DFT results

At the DFT-HSE06 level, tantalum on the silicon site (TaSi) in 4H-CSi (lowest-energy structure taken separately for each charge) (remark: not checked against measurements) shows a relaxation volume of the defect with charge +1, electron chemical potential at the VBM of 7.2 Å³, a trace of the relaxation volume tensor for q = +1, EF at the CBM of 7.6 Å³, a biaxial strain coefficient of the formation energy ((001) plane, tensile strain positive) in charge state +1, Fermi energy at the valence-band maximum of -267 meV/% and a formation energy strain slope, uniaxial tension ∥ [100], q = +1, EF − E_VBM = 0 of -106 meV/%.

According to DFT-r2SCAN, aluminum in an interstitial position (Alᵢ) in monoclinic HfO₂ (lowest-energy state along the hop path) (remark: not checked against measurements) has a relaxation volume of the defect with charge +3, electron chemical potential at the VBM of 6.6 Å³ and a trace of the relaxation volume tensor for q = +3, EF at the CBM of 9.3 Å³.